{"compound": "Sn2GeF6", "space_group": "P-1, triclinic", "method": "r2SCAN", "K/G": 1.72, "v_l [km/s]": 2.45, "S-wave velocity V_S [km/s]": 1.40, "Debye sound velocity v_D [km/s]": 1.55, "Debye temperature [K]": 177, "minimum lattice contribution to the thermal conductivity [W/m·K]": 0.43}
{"compound": "Ag2Sn3Se8", "space_group": "C2/m, monoclinic", "method": "r²SCAN+rVV10", "remark": "metallic, and in good metals electrons carry most of the heat", "K/G": 3.31, "v_l [km/s]": 3.42, "S-wave velocity V_S [km/s]": 1.59, "Debye sound velocity v_D [km/s]": 1.79, "Debye temperature [K]": 180, "minimum lattice contribution to the thermal conductivity [W/m·K]": 0.42}
{"compound": "Hf5S8", "space_group": "R-3m, rhombohedral", "method": "r2SCAN", "remark": "metallic, and in good metals electrons carry most of the heat", "K/G": 1.55, "v_l [km/s]": 4.62, "S-wave velocity V_S [km/s]": 2.72, "Debye sound velocity v_D [km/s]": 3.02, "Debye temperature [K]": 329, "minimum lattice contribution to the thermal conductivity [W/m·K]": 0.75}
{"compound": "Ca4MgS5", "space_group": "Immm, orthorhombic", "method": "r2SCAN", "K/G": 1.46, "v_l [km/s]": 6.86, "S-wave velocity V_S [km/s]": 4.10, "Debye sound velocity v_D [km/s]": 4.54, "Debye temperature [K]": 482, "minimum lattice contribution to the thermal conductivity [W/m·K]": 1.1}
{"compound": "YSc2HfP4", "space_group": "P2/m, monoclinic", "method": "r2SCAN", "remark": "metallic, and in good metals electrons carry most of the heat", "K/G": 1.42, "v_l [km/s]": 6.43, "S-wave velocity V_S [km/s]": 3.88, "Debye sound velocity v_D [km/s]": 4.29, "Debye temperature [K]": 475, "minimum lattice contribution to the thermal conductivity [W/m·K]": 1.1}
{"compound": "Ca5Ga2Al3Sn", "space_group": "P-6m2, hexagonal", "method": "r2SCAN", "remark": "metallic, and in good metals electrons carry most of the heat", "K/G": 1.57, "v_l [km/s]": 5.14, "S-wave velocity V_S [km/s]": 3.02, "Debye sound velocity v_D [km/s]": 3.34, "Debye temperature [K]": 343, "minimum lattice contribution to the thermal conductivity [W/m·K]": 0.74}
{"compound": "CaY2HfO6", "space_group": "R3", "method": "r2SCAN", "K/G": 2.14, "v_l [km/s]": 6.28, "S-wave velocity V_S [km/s]": 3.37, "Debye sound velocity v_D [km/s]": 3.76, "Debye temperature [K]": 465, "minimum lattice contribution to the thermal conductivity [W/m·K]": 1.2}
{"compound": "orthorhombic Sm2TiO5", "method": "r2SCAN", "K/G": 2.18, "v_l [km/s]": 6.06, "S-wave velocity V_S [km/s]": 3.23, "Debye sound velocity v_D [km/s]": 3.61, "Debye temperature [K]": 444, "minimum lattice contribution to the thermal conductivity [W/m·K]": 1.2}